PBEsol run on Cu2InBS4 [#82] finished: volume per atom = 17.1 A^3/atom
LDA run on Nb3Rh [#123] finished: enthalpy of formation = -0.23 eV atom⁻¹
mTASK run on Ga3AlP2As2 [#160] finished: calculated electronic band gap = 2.22 eV
PBEsol run on AgAl5 [#12] finished: incompressibility = 90 GPa
LDA run on Sr2SeI2 [#164] (remark: without LO-TO splitting) finished: highest Γ-point phonon frequency = 169 cm^-1
PBEsol run on Ru2IrNi2Al5 [P4mm], +1.5% uniaxial strain along [100] finished: electron-phonon coupling constant λ = 0.264, conduction-electron mean free path at 300 K = 11.60 nm
r2SCAN run on RbKAu2SeS [#38], (001) in-plane biaxial strain of +1%, no out-of-plane cell relaxation finished: static dielectric constant = 9.0
optPBE-vdW run on Hg3In3As2PSe3 [#8], (010) in-plane biaxial strain of +4.5% finished: lowest zone-center optical phonon frequency (negative if imaginary) = 24.26 cm^-1